DFT results

Task: estimate the HSE06 on r2SCAN geometries result for MgZnO<sub>2</sub> (Pmc2₁) with 6.25% Ge substitution for Zn (1.3×10²¹ cm⁻³) (ordered alloy host, neutral dopants in a periodic supercell, lattice fixed at undoped r2SCAN values, C<sub>s</sub> site, without spin-orbit coupling) (remark: not checked against measurements; another form is close in energy, and other methods may prefer it).
Answer: calculated centroid of the Ge s-derived gap state above the VBM 1.95 eV, calculated Ge s gap-state band bottom, measured from the valence-band maximum 1.94 eV, calculated Ge s in-gap band maximum above the valence-band maximum 1.96 eV, filling of the Ge s level in the gap 100 % and share on Ge of the Ge s level in the gap 31 %